monoclinic KCa(NH₂)₃ (P2₁/c, no. 14)
functional: r2SCAN
average K vibrational frequency ω_av: 101 cm^-1
average Ca vibrational frequency ω_av: 206 cm^-1
average N vibrational frequency ω_av: 406 cm^-1
average H vibrational frequency ω_av: 1547 cm^-1

B4 zinc oxide
functional: r2SCAN
average Zn vibrational frequency ω_av: 185 cm^-1
average O vibrational frequency ω_av: 451 cm^-1

orthorhombic GdCrO₃ (gadolinium chromite) (Pnma, no. 62)
functional: r2SCAN+U
average Gd vibrational frequency ω_av: 134 cm^-1
average Cr vibrational frequency ω_av: 326 cm^-1
average O vibrational frequency ω_av: 439 cm^-1

tetragonal Ba₂SrRuO₆ (I4/m, no. 87)
functional: r2SCAN
arithmetic mean of the phonon frequencies: 270 cm^-1
Debye temperature θ_D from the average phonon frequency: 517 K
largest gap in the vibrational density of states (VDOS): 71 cm^-1
phonon zero-point energy E_ZP: 50.1 meV/atom
isochoric specific heat capacity (298 K): 0.375 J/g·K

monoclinic Cu₂GaAlSe₂S₂ (C2, no. 5)
functional: r2SCAN
average Cu vibrational frequency ω_av: 116 cm^-1
average Ga vibrational frequency ω_av: 177 cm^-1
average Al vibrational frequency ω_av: 317 cm^-1
average Se vibrational frequency ω_av: 167 cm^-1
average S vibrational frequency ω_av: 276 cm^-1

orthorhombic Cs₂AgCl₃ (Pnma, no. 62)
functional: r2SCAN+rVV10
average Cs vibrational frequency ω_av: 59 cm^-1
average Ag vibrational frequency ω_av: 68 cm^-1
average Cl vibrational frequency ω_av: 135 cm^-1

tetragonal CdZnTe₂ (P-4m2, no. 115)
functional: r2SCAN+rVV10
average Cd vibrational frequency ω_av: 99 cm^-1
average Zn vibrational frequency ω_av: 133 cm^-1
average Te vibrational frequency ω_av: 112 cm^-1

orthorhombic MnFe(PO₄)₂ (Pmn2₁, no. 31)
functional: r2SCAN+U
average Mn vibrational frequency ω_av: 264 cm^-1
average Fe vibrational frequency ω_av: 244 cm^-1
average P vibrational frequency ω_av: 632 cm^-1
average O vibrational frequency ω_av: 518 cm^-1

OsSb2 (Pnnm)
functional: r2SCAN
average Os vibrational frequency ω_av: 145 cm^-1
average Sb vibrational frequency ω_av: 161 cm^-1

orthorhombic Sr₂C₃ (Fdd2, no. 43)
functional: r2SCAN
average Sr vibrational frequency ω_av: 124 cm^-1
average C vibrational frequency ω_av: 603 cm^-1

orthorhombic PrIn₂Cl₅ (Pnma, no. 62)
functional: r2SCAN+rVV10
average Pr vibrational frequency ω_av: 111 cm^-1
average In vibrational frequency ω_av: 52 cm^-1
average Cl vibrational frequency ω_av: 142 cm^-1

rhombohedral Ba₆SnNb₄O₁₈ (R-3m, no. 166)
functional: r2SCAN
average Ba vibrational frequency ω_av: 106 cm^-1
average Sn vibrational frequency ω_av: 216 cm^-1
average Nb vibrational frequency ω_av: 257 cm^-1
average O vibrational frequency ω_av: 393 cm^-1

NaAl(CO3)(OH)2 (Imma)
functional: r2SCAN
average Na vibrational frequency ω_av: 177 cm^-1
average Al vibrational frequency ω_av: 433 cm^-1
average H vibrational frequency ω_av: 1704 cm^-1
average C vibrational frequency ω_av: 1017 cm^-1
average O vibrational frequency ω_av: 519 cm^-1

tetragonal La₃V₂N₆ (I4/mmm, no. 139)
functional: r2SCAN
average La vibrational frequency ω_av: 133 cm^-1
average V vibrational frequency ω_av: 303 cm^-1
average N vibrational frequency ω_av: 431 cm^-1

tetragonal AlP (aluminum phosphide) (P4₂/mnm, no. 136)
functional: r2SCAN
average Al vibrational frequency ω_av: 305 cm^-1
average P vibrational frequency ω_av: 298 cm^-1

Li2Cu2TeO6 (C2/m)
functional: r2SCAN
average Li vibrational frequency ω_av: 309 cm^-1
average Cu vibrational frequency ω_av: 206 cm^-1
average Te vibrational frequency ω_av: 248 cm^-1
average O vibrational frequency ω_av: 448 cm^-1

trigonal PdZrF₆ (P-31c, no. 163)
functional: r2SCAN
average Pd vibrational frequency ω_av: 159 cm^-1
average Zr vibrational frequency ω_av: 231 cm^-1
average F vibrational frequency ω_av: 282 cm^-1

monoclinic Na₂Ti₃Cl₈ (C2/m, no. 12)
functional: r2SCAN+U
average Na vibrational frequency ω_av: 139 cm^-1
average Ti vibrational frequency ω_av: 190 cm^-1
average Cl vibrational frequency ω_av: 168 cm^-1

orthorhombic BaCaSnSb₂ (Cmc2₁, no. 36)
functional: r2SCAN+rVV10
arithmetic mean of the phonon frequencies: 98 cm^-1
Debye temperature θ_D from the average phonon frequency: 187 K
largest gap in the vibrational density of states (VDOS): 14 cm^-1
phonon zero-point energy E_ZP: 18.1 meV/atom
isochoric specific heat capacity (298 K): 0.226 J/g·K

orthorhombic LiCaAs (Pnma, no. 62)
functional: r2SCAN
average Li vibrational frequency ω_av: 338 cm^-1
average Ca vibrational frequency ω_av: 169 cm^-1
average As vibrational frequency ω_av: 135 cm^-1

tetragonal BeAl₂S₄ (I-42m, no. 121)
functional: r2SCAN
average Be vibrational frequency ω_av: 481 cm^-1
average Al vibrational frequency ω_av: 333 cm^-1
average S vibrational frequency ω_av: 271 cm^-1

tetragonal Ag₆SiO₄(SeO₄) (I4₁/amd, no. 141)
functional: r2SCAN
average Ag vibrational frequency ω_av: 99 cm^-1
average Si vibrational frequency ω_av: 535 cm^-1
average Se vibrational frequency ω_av: 326 cm^-1
average O vibrational frequency ω_av: 437 cm^-1

hexagonal YNb₃S₆ (P6₃/mcm, no. 193)
functional: r2SCAN
average Y vibrational frequency ω_av: 143 cm^-1
average Nb vibrational frequency ω_av: 224 cm^-1
average S vibrational frequency ω_av: 297 cm^-1

hexagonal BaSn₃ (P6₃/mmc, no. 194)
functional: r2SCAN
average Ba vibrational frequency ω_av: 71 cm^-1
average Sn vibrational frequency ω_av: 85 cm^-1